Computed values

- VCo2Zn (space group P4/mmm): WC electronic DOS in a window of about ±0.2 eV centered on the Fermi energy 1.253 states/eV per atom, Fermi velocity averaged over the Fermi surface 1.591 10⁵ m/s
- AlLa2Y (space group P4mm): LDA (remark: doubtful: it relaxed to a cell whose proportions differ from the given one's by over 8%) electronic DOS in a window of about ±0.2 eV centered on the Fermi energy 1.026 states/eV per atom, Fermi velocity averaged over the Fermi surface 2.917 10⁵ m/s
- RuNi (space group P3m1): r2SCAN electronic DOS in a window of about ±0.2 eV centered on the Fermi energy 1.412 states/eV per atom, direction-averaged ω_p 6.190 eV, bare in-plane plasma frequency ω_p,ab 6.813 eV, ω_p ∥ c 4.703 eV, orientation-averaged ρλ product 5.281 10⁻¹⁶ Ω m², product of resistivity and electron mean free path in the ab plane 4.425 10⁻¹⁶ Ω m²
- Zr2CuAs4 (space group P-4m2): LDA electronic DOS in a window of about ±0.2 eV centered on the Fermi energy 0.258 states/eV per atom, Hill shear modulus 59.19 GPa, VRH Young's modulus 153.6 GPa, elastic stiffness coefficient c11 211.5 GPa, elastic stiffness coefficient c12 97.34 GPa, elastic stiffness coefficient c13 98.55 GPa
- Si3C (space group Pmn2_1): GFN1-xTB (tight binding) electronic DOS in a window of about ±0.2 eV centered on the Fermi energy 0.051 states/eV per atom
- MgCd2Sn2Se5 (space group R3m): PBEsol electronic DOS in a window of about ±0.2 eV centered on the Fermi energy 0.055 states/eV per atom
- Hf4Pd (space group I4/mmm), on the lattice of Ti4Pd: OFR2 electronic DOS in a window of about ±0.2 eV centered on the Fermi energy 0.756 states/eV per atom
- Co4ZrTaSi4 (space group Cmmm), (001) biaxial strain, ε = +1.6%: HSE06 electronic DOS in a window of about ±0.2 eV centered on the Fermi energy 0.298 states/eV per atom, E_strain 9.726 meV per atom, average of the two in-plane principal stresses (tension taken as positive) 7.436 GPa
- ZrNb3C3 (space group R3m): r2SCAN electronic DOS in a window of about ±0.2 eV centered on the Fermi energy 0.510 states/eV per atom
- ScS (space group P-6m2): MS-B86bl electronic DOS in a window of about ±0.2 eV centered on the Fermi energy 1.333 states/eV per atom, Fermi velocity averaged over the Fermi surface 2.286 10⁵ m/s
- La2ZnSn (space group Pmm2): r2SCAN (remark: doubtful: two programs disagree under PBEsol) electronic DOS in a window of about ±0.2 eV centered on the Fermi energy 0.606 states/eV per atom
- Co3Si (space group Fm-3m): r2SCAN electronic DOS in a window of about ±0.2 eV centered on the Fermi energy 0.691 states/eV per atom, Fermi velocity averaged over the Fermi surface 3.650 10⁵ m/s, spin polarisation of the electronic states near the Fermi level -52.29 %, largest atomic spin magnetic moment 1.777 Bohr magnetons
- CaAgIn (space group I4/mmm), lattice fixed to that of CaMgIn: rMS-RPBEl electronic DOS in a window of about ±0.2 eV centered on the Fermi energy 0.583 states/eV per atom
- VHf2S3Se3 (space group P3m1), lattice fixed to that of VPt2S3Se3: optB88-vdW electronic DOS in a window of about ±0.2 eV centered on the Fermi energy 0.334 states/eV per atom, spin polarisation of the electronic states near the Fermi level 62.94 %, largest atomic spin magnetic moment 1.277 Bohr magnetons
- Ta3B2 (space group P4/mbm): HSE06 electronic DOS in a window of about ±0.2 eV centered on the Fermi energy 0.212 states/eV per atom
- Mn5Fe (space group P-62m), shear strain of +3.38% between the [11-20] and [1-100] directions: PBEsol electronic DOS in a window of about ±0.2 eV centered on the Fermi energy 1.246 states/eV per atom, E_strain 5.334 meV per atom, tangential stress 4.747 GPa